Simulation summary

compound  space group  case  functional  remark  γ_surf [J m⁻²]  observed
CoFePt(100)  Imm2, #44  5.3 Å film  SevenNet-0 (machine-learned potential)  -  2.11  -
t-O₂Zr(100)  -  3.6 Å film  BLYP  doubtful: it includes the strain energy of another functional's geometry  0.65  O2Zr (tetragonal, P42/nmc): mean surface energy = 0.9 J/m² (powder, nanostructure, surface enthalpy, nanocrystalline, area from XRD crystallite size, oxide melt solution calorimetry)
Ni3S2  R32  (10-11) surface, 4.1 Å film  r2SCAN  doubtful: it includes the strain energy of another functional's geometry  0.89  -
Al₃CuTi(11-20)  P3m1, #156  4.2 Å film  EAM (force field)  -  1.01  -
MgZn3O4  P3m1  (11-20) surface, 6.5 Å film  vdW-DF-C09  doubtful: it includes the strain energy of another functional's geometry  1.49  -
Ir₃Pt(0001)  P6₃/mmc, #194  4.5 Å film  rVV10  doubtful: it includes the strain energy of another functional's geometry  1.81  -
AsMgNa(001)  P4/nmm, #129  14.2 Å film  PET-OMAD-S (machine-learned potential)  -  0.26  -
TiNbAlC  P-3m1  (10-10) surface, 10.6 Å film  PBEsol  -  2.99  -
B2 MgRh(110)  -  6.6 Å film  MACE-MPA-0 (machine-learned potential)  -  1.48  -
chalcopyrite GeP₂Zn(110)  -  9.7 Å film  LDA  -  1.01  -
AlB2-type B₂Ta(11-20)  -  7.7 Å film  PET-OMat-S (machine-learned potential)  -  2.49  -
CdZnSe2  R3m  (11-20) surface, 16.8 Å film  LDA  doubtful: it includes the strain energy of another functional's geometry  0.41  -
CdSe₃Zn₂(010)  Imm2, #44  6.2 Å film  PBE  -  0.32  -
chalcopyrite Ga2PAs  I-42d  (110) surface, 9.8 Å film  r2SCAN  doubtful: it includes the strain energy of another functional's geometry  0.83  -
tetragonal scheelite BiO₄V(001)  -  11.6 Å film  optB86b-vdW  doubtful: it includes the strain energy of another functional's geometry  0.61  -
hcp Co(10-10)  P6₃/mmc, #194  8.5 Å film  SevenNet-0 (machine-learned potential)  -  2.05  Co (β (HCP), P63/mmc): mean surface energy = 2.1 J/m²